1. anti-ThCr2Si2-type Er2BiO2 (I4/mmm): DFT-PBEsol density of states within about 0.2 eV of the Fermi energy 2.287 states/eV per atom, spin polarization around the Fermi energy -94.40 %, highest spin moment of any atom 2.711 μB
2. Zr2As2O (C2/m): DFT (LDA) density of states within about 0.2 eV of the Fermi energy 0.193 states/eV per atom
3. ZrVAg (P4/nmm), pressure: 5 GPa: DFT-r2SCAN density of states within about 0.2 eV of the Fermi energy 0.775 states/eV per atom
4. Cu2NiPt (P4/mmm), with the lattice vectors of Cu2NiCo: r²SCAN-L (remark: doubtful: the average over energy may be far from the value at the Fermi level itself, and can even change the other way) density of states within about 0.2 eV of the Fermi energy 0.967 states/eV per atom